First-principles data

r²SCAN predicts that V₃Sb₂ (space group No. 12) has a net magnetization of 0.4 μB per atom. r2SCAN+rVV10 gives La₈SbP₃Te₄ (space group No. 166) a Te 5p projected DOS at the Fermi level (states/eV per Te atom) of 0.070. r²SCAN gives Mn3B4 (space group Immm) a lightness (L*) of 77, an a* value of -1, a b* value of 3 and a metric chroma C*_ab of 3. r²SCAN predicts that LaSc₃Ni₈ (space group No. 156) has an abs. cross section per particle volume (small sphere in water, 400–700 nm) of 14 μm²/μm³ and an abs. cross section per particle volume (small sphere in water, 700–1350 nm) of 3.9 μm²/μm³. r²SCAN gives ErPdTl (space group No. 189) a dip position in the reflection spectrum of 450 nm and a minimum reflectance of the dip of 41 %. r²SCAN predicts that Sc4Mg3Fe (space group P4/mmm) has a Sc 3d projected DOS at the Fermi level (states/eV per Sc atom) of 0.91 and a Fe 3d projected DOS at the Fermi level (states/eV per Fe atom) of 1.19. r²SCAN gives KCu₄As₂ (space group No. 166) an elastic constant C11 of 137 GPa, an elastic constant C12 of 78.1 GPa, an elastic constant C13 of 23.6 GPa, an elastic constant C33 of 76.5 GPa, an elastic constant C44 of 20.7 GPa and an elastic constant C14 of 16.6 GPa. r²SCAN gives YAgInSn (space group No. 47) an elastic constant C44 of 36.4 GPa, an elastic constant C55 of 44.4 GPa and an elastic constant C66 of 47.1 GPa.